{"formula": "alpha-cristobalite SiO2 (101) surface carrying 4.9 × 10¹⁴ single silanols/cm²", "case": "band of the Si-O stretch of OH bonded to Si (mixed with the motion of the slab's own bonds; the higher in wavenumber of 2 such; 2 modes per cell) at the reacting site before the step O-HfCl3* + glycol → O-HfCl2(OCH2CH2OH)* + HCl (earlier: HfCl4 binds at O-H and loses Cl as HCl), supercell cross-section 1.6 nm²", "xc": "r²SCAN+rVV10", "remark": "such values missed their lab check in r2SCAN+rVV10", "ω_harm (lowest mode of the band) [1/cm]": 967, "harmonic frequency ω of the band's highest-frequency mode [1/cm]": 990, "harmonic infrared absorption frequency for surface-normal polarisation [1/cm]": 974, "harmonic frequency for in-plane polarization [1/cm]": 985}